Simulation summary

rev-vdW-DF2 on r2SCAN+rVV10 geometries run on glassy MgAl2O4, one N2 molecule, energetically preferred site in one glass model, centered 2.28 Å from the nearest atom of the unperturbed network, closest approach N–Mg at 2.10 Å (remark: not checked against measurements; a learned potential made the glass; bonds of the glass change) finished: incorporation energy E_inc (free-gas reference, negative means bound) = 0.78 eV
r2SCAN+rVV10 on rescaled r2SCAN geometries run on platinum dialuminide (PtAl2) [Fm-3m], P at a vacancy trap on the Al sublattice, P adjacent to 4 Pt and 6 Al, including the cost of creating the vacancy, PH3 as P source with H2 as by-product, elemental reservoir for the removed Al (remark: not checked against measurements) finished: energy of solution ΔE_sol (ZPE not included) = 0.70 eV, energy of dissolution (r2SCAN ZPVE included) = 0.50 eV